DFT results

K2NaH3Cl6 (C2/m)
functional: TM
remark: doubtful: it includes the strain energy of another functional's geometry
mixing enthalpy with respect to R-3m KHCl2 and R-3m NaHCl2: 3.262 meV atom⁻¹